When Pt on Si's site next to interstitial Li in diamond cubic Si in Fd-3m (charge -1, spin 1, about Cs symmetry, nucleus: Si with 4 Si at 2.35 to 2.37 Å, 3.7 Å from the atom with the most spin, mean of 2 alike) is calculated with r²SCAN on HSE06 geometries (remark: the ground state is unsure; sensitive to the k-mesh; rough, as it's sensitive to the k-mesh; the isotropic part lacks core polarization), the isotropic hyperfine constant a(²⁹Si) is -20.5 MHz and the b(²⁹Si) (A∥ = a + 2b) is -1.99 MHz.
We ran DFT-r2SCAN on P diffusion along the bcc Mo Σ5[001](310) STGB (remark: this method missed its lab check) and found that its P interstitial(cy) migration barrier along [001] is 1.83 eV and its P interstitial(cy) migration barrier along [1$\bar{3}$0] is 1.83 eV.
When Ti on Hf's site in HfO2 in Pca21 (charge -2, spin 1, about C1 symmetry, nucleus: Hf with 7 O at 2.06 to 2.28 Å, 3.51 Å from the atom with the most spin) is calculated with r²SCAN on HSE06 geometries (remark: the electron may be partly the host's own), the net spin within the atom's Voronoi cell is 0.005 electrons.
We ran r²SCAN with HSE06 band edges on Ca on Ce's site in ceria (CeO2) in Fm-3m (with the pure elements as reservoirs) (remark: not checked against measurements) and found that its formation energy with the Fermi level at midgap is 4.79 eV and its most stable charge state with the Fermi level at midgap is -2 e.
We ran PBEsol on HSE06 geometries on Ca on Al's site next to a vacancy of Al in α-Al2O3 in R-3c (charge -3, spin 1/2, about C1 symmetry, nucleus: O with 2 Al at 1.79 to 1.83 Å and 1 Ca at 2.07 Å, with the most spin) and found that its isotropic ¹⁷O hyperfine constant A$_{iso}$ is -52.2 MHz, its anisotropic ¹⁷O hyperfine coupling constant b (A∥ = a + 2b) is -82.5 MHz, its quadrupolar coupling constant χ of oxygen-17 is -9.24 MHz and its net spin within the atom's Voronoi cell is 0.529 electrons.
When Hg on Ga's site in beta-Ga2O3 in C2/m (charge +1, spin 1, on the Ga site with 6 O at a mean 2.00 Å, about Cs symmetry, nucleus: O with 2 Ga at 1.83 Å and 1 Hg at 2.09 Å, 2.09 Å from the atom with the most spin) is calculated with r²SCAN on HSE06 geometries, the quadrupolar coupling constant χ of oxygen-17 is 8.44 MHz and the net spin within the atom's Voronoi cell is 0.166 electrons.
When C$_2$H$_4$* on Al-terminated Ni$_2$Al$_3$(10$\bar{1}$1) is calculated with detailed balance with unit sticking on optB88-vdW//rev-vdW-DF2 (remark: the same calculation in rev-vdW-DF2 missed its lab check on binding energies), the log10 k$_{des}$ (s⁻¹) at 200 °C is -1.1, the log10 k$_{des}$ (s⁻¹) at 300 °C is 1.9 and the log10 k$_{des}$ (s⁻¹) at 400 °C is 4.1.
When the reaction Al(CH3CH(CH2)CH3)2(iPr-amd)* → Al(CH3CH(CH2)CH3)(iPr-amd)* + CH3CH(CH2)CH3* on Al/Cu-terminated η2-CuAl(001) (axes b < c < a) (iPr-amd: N,N'-diisopropylacetamidinate) is calculated with harmonic transition-state theory on RPBE//rev-vdW-DF2 (remark: the reactant is unbound in this method, so this means little), the log10(k$_f$/s⁻¹) at 200 °C is 12.0, the log10(k$_f$/s⁻¹) at 300 °C is 12.3 and the log10(k$_f$/s⁻¹) at 400 °C is 12.5.